Relaxed structures from a DFT study of Ir on B's site in Al7BN8 (Cm)

They can include metastable forms and reference structures, such as a clean host or a free molecule. Learned potentials proposed many of the starting structures, and made any amorphous part.

A periodic cell (Al42B5IrN48, charge +4, net moment 2 μB), relaxed in HSE06:
96
Lattice="9.7657 0 0.0055 4.8829 -9.1373 0.0027 -0.0177 0 -10.5579" pbc="T T T"
N 8 -9.136 -10.52
Al 9.884 -9.135 -10.544
Al 4.989 -6.079 -10.537
N 12.889 -6.094 -10.542
Al 9.877 -3.054 -10.524
N 8.017 -3.045 -10.531
Al 7.323 -7.605 -9.758
Al 2.444 -1.539 -9.793
N 10.381 -7.583 -9.671
Al 12.254 -7.588 -9.683
Al 2.479 -4.624 -9.654
N 5.498 -1.556 -9.675
Al 7.376 -1.543 -9.684
N 5.468 -7.637 -9.632
N 10.366 -4.593 -9.628
N 5.483 -4.546 -9.629
Al 7.357 -4.521 -9.648
N 10.356 -1.494 -9.624
Al 4.871 -7.552 -7.889
N 8.019 -7.556 -7.91
Al 9.974 -7.546 -7.897
Al 4.943 -4.597 -7.865
Al 9.827 -4.55 -7.861
N 3.115 -1.591 -7.936
Al 5.122 -1.599 -7.899
Al 9.75 -1.589 -7.884
N 12.734 -7.5 -7.798
N 3.034 -4.752 -7.804
N 7.916 -4.396 -7.796
N 7.847 -1.637 -7.801
N 5.619 -9.134 -7.006
Al 12.219 -9.133 -6.974
N 5.531 -6.107 -6.995
N 10.599 -6.055 -6.99
B 12.21 -6.085 -6.986
Al 7.347 -5.972 -6.967
Al 2.467 -3.199 -6.958
N 5.717 -3.089 -6.995
B 7.332 -3.064 -6.988
N 10.42 -3.031 -6.994
Ir 2.695 -0.036 -6.99
N 5.392 -0.005 -6.986
N 12.734 -6.093 -5.408
N 7.86 -3.043 -5.414
Al 4.86 -6.096 -5.281
N 8.006 -6.1 -5.262
Al 5.011 -3.058 -5.25
N 3.126 -3.039 -5.263
Al 9.749 -3.032 -5.278
N 7.907 -9.12 -5.157
N 12.841 -9.136 -5.249
Al 9.889 -6.082 -5.248
Al 0.049 -0.003 -5.184
Al 5.007 -0.001 -5.174
Al 2.509 -4.557 -4.373
N 5.489 -4.606 -4.359
Al 7.362 -4.587 -4.412
N 10.366 -4.525 -4.358
N 5.471 -7.591 -4.346
N 10.381 -7.607 -4.332
Al 12.262 -7.625 -4.34
N 5.504 -1.53 -4.338
Al 7.38 -1.512 -4.349
N 10.376 -1.542 -4.342
Al 7.324 -7.471 -4.241
Al 2.465 -1.665 -4.238
Al 4.936 -7.628 -2.553
Al 9.842 -7.594 -2.556
Al 4.947 -4.572 -2.584
Al 10.012 -4.524 -2.571
Al 4.985 -1.541 -2.558
Al 9.831 -1.491 -2.553
N 12.788 -7.746 -2.503
N 7.923 -7.467 -2.465
N 7.833 -4.756 -2.516
N 3.017 -4.436 -2.527
N 3.064 -1.675 -2.467
N 7.929 -1.388 -2.523
N 5.556 -9.13 -1.707
N 10.594 -9.131 -1.737
B 12.218 -9.114 -1.713
N 5.709 -6.093 -1.734
B 7.33 -6.122 -1.682
N 10.406 -6.065 -1.715
Al 12.271 -6.094 -1.696
B 2.486 -3.056 -1.704
N 5.579 -3.077 -1.729
Al 7.411 -2.987 -1.676
N 10.608 -3.007 -1.712
Al 2.506 -0.001 -1.701
N 2.996 -3.083 -0.156
N 7.857 -6.069 -0.142
N 7.863 0.001 -0.146
Al 14.635 -9.133 0.001
Al 9.758 -6.075 0.004
Al 4.898 -3.07 -0.01
